1. KNbS2 in P6_3/mmc, hexagonal, T/K = 300: r²SCAN κ_L along a in a single 100 nm grain 10 W/mK, intragrain lattice thermal conductivity along b for a grain size of 100 nm 10 W/mK, grain-interior phonon thermal conductivity parallel to c at 100 nm grain size 3.7 W/mK
2. TlSe-type TlInTe2, T/K = 300: r²SCAN+rVV10 κ_L along a in a single 100 nm grain 0.25 W/mK, intragrain lattice thermal conductivity along b for a grain size of 100 nm 0.25 W/mK, grain-interior phonon thermal conductivity parallel to c at 100 nm grain size 0.91 W/mK
3. Mg4GeSi in R-3m, rhombohedral, T/K = 600: r²SCAN κ_L along a in a single 100 nm grain 2.9 W/mK, intragrain lattice thermal conductivity along b for a grain size of 100 nm 2.9 W/mK, grain-interior phonon thermal conductivity parallel to c at 100 nm grain size 2.5 W/mK
4. Ba3Ta2VO9 in P-3m1, at 300 K: r²SCAN+U κ_L along a in a single 100 nm grain 5.1 W/mK, intragrain lattice thermal conductivity along b for a grain size of 100 nm 5.1 W/mK, grain-interior phonon thermal conductivity parallel to c at 100 nm grain size 4.2 W/mK
5. AlGeS in R-3m, rhombohedral, T/K = 300: r²SCAN+rVV10 κ_L along a in a single 100 nm grain 16 W/mK, intragrain lattice thermal conductivity along b for a grain size of 100 nm 16 W/mK, grain-interior phonon thermal conductivity parallel to c at 100 nm grain size 1.1 W/mK
6. MgNiSiO4 in Pnma, orthorhombic, T/K = 300: r²SCAN+U κ_L along a in a single 100 nm grain 4.1 W/mK, intragrain lattice thermal conductivity along b for a grain size of 100 nm 8.5 W/mK, grain-interior phonon thermal conductivity parallel to c at 100 nm grain size 8.7 W/mK
7. ZnSnAsP in I2_12_12_1, orthorhombic, T/K = 600: r²SCAN κ_L along a in a single 100 nm grain 4.0 W/mK, intragrain lattice thermal conductivity along b for a grain size of 100 nm 4.3 W/mK, grain-interior phonon thermal conductivity parallel to c at 100 nm grain size 3.8 W/mK
8. Ba2GeAs2 in P2_1/c, monoclinic, T/K = 300: r²SCAN+rVV10 κ_L along a in a single 100 nm grain 1.2 W/mK, intragrain lattice thermal conductivity along b for a grain size of 100 nm 1.3 W/mK, grain-interior phonon thermal conductivity parallel to c at 100 nm grain size 1.3 W/mK
9. Zr2N2S in P63/mmc, at 600 K: r²SCAN κ_L along a in a single 100 nm grain 8.1 W/mK, intragrain lattice thermal conductivity along b for a grain size of 100 nm 8.1 W/mK, grain-interior phonon thermal conductivity parallel to c at 100 nm grain size 3.6 W/mK
10. TmCuW2O8 in P2/c, monoclinic, T/K = 300: r²SCAN κ_L along a in a single 100 nm grain 2.2 W/mK, intragrain lattice thermal conductivity along b for a grain size of 100 nm 1.0 W/mK, grain-interior phonon thermal conductivity parallel to c at 100 nm grain size 1.6 W/mK
11. Y4O4S3 in Amm2, at 300 K: r²SCAN κ_L along a in a single 100 nm grain 5.5 W/mK, intragrain lattice thermal conductivity along b for a grain size of 100 nm 7.2 W/mK, grain-interior phonon thermal conductivity parallel to c at 100 nm grain size 2.2 W/mK
12. CaCrO(AsO4) in C2/c, monoclinic, T/K = 600: r²SCAN+U κ_L along a in a single 100 nm grain 2.3 W/mK, intragrain lattice thermal conductivity along b for a grain size of 100 nm 2.1 W/mK, grain-interior phonon thermal conductivity parallel to c at 100 nm grain size 2.4 W/mK